First-principles data

compound, symmetry, theory, Se-site bond length averaged over the 2 nearest neighbours [angstrom]
ordered In0.5Ga0.5Se, "C2/c, No. 15", PBEsol, 2.436
AuNaSe2, "C2/m, No. 12", PBEsol, 2.494
AlGaIn2Se4, "C2, No. 5", PBEsol, 2.418
ordered In0.5Al0.5Se, "C2/m, No. 12", r2SCAN, 2.386